DFT results

monoclinic HfO2 (P21/c), Pb on Hf's site, net spin 0 μB at charge 0 and 1 μB at charge -1 / DD-r2SCAN (remark: one charge is never the lowest (negative U); the host also self-traps holes; such values missed their lab check) / free-to-bound emission linewidth at 0 K (hole capture in charge state -1) 0.60 eV
low quartz (silicon(IV) oxide), missing O atom, spin-polarized, total moment 1 μB at charge state +1 and 0 μB at charge state 0, not the lowest-energy structure but a metastable one at charge state 0 / DD-r2SCAN (remark: one charge is never the lowest (negative U); such values missed their lab check) / spectral width of the emission at T = 0 K (e⁻ capture, initial q = +1) 0.71 eV / free-to-bound emission linewidth at 0 K (hole capture in charge state 0) 0.74 eV
wurtzite gallium mononitride, pair made of a H interstitial and a Ge-for-Ga substitution, spin-polarized, total moment 1 μB at charge state +1 and 0 μB at charge state 0, not the lowest-energy structure but a metastable one at charge state 0 / HISS (remark: one charge is never the lowest (negative U); the pair isn't bound at some charges; such values missed their lab check) / free-to-bound emission linewidth at 0 K (hole capture in charge state 0) 0.47 eV
beta-gallium sesquioxide, missing Ga atom, Ga site surrounded by 4 O atoms averaging 1.84 Å away, m_tot(q = +1) = 2 μB, m_tot(q = 0) = 1 μB / DD-r2SCAN (remark: the same atoms are lower as another defect; one charge is never the lowest (negative U); such values missed their lab check) / spectral width of the emission at T = 0 K (e⁻ capture, initial q = +1) 0.55 eV